## ordered Hg0.25Cd0.75Te [#215]
HSE06 results
calculated band gap: 1.06 eV
experimental value: Hg0.25Cd0.75Te (alloy, F-43m): optical gap 1.03 eV (film, electrodeposited, annealed at 300 C, optical absorption)

## Na2ZnGe3 [Cm]
r2SCAN results
density: 4.55 g/cm³
energy above competing phases: 30 meV/atom
cohesive energy: 2.68 eV/atom
states at Fermi level: 0.17 per eV per atom